DFT results

Within Boltzmann equation in r²SCAN+U, with Ga's mass set to 52, Ga2UO6 (P-31m) (temperature: 300, grain: 20, mass of: Ga, mass: 52.0) is found to have a directionally averaged κL (300 K, 20 nm grains, r²SCAN+U phonon BTE, one element's mass modified) of 5.16 W m-1 K-1.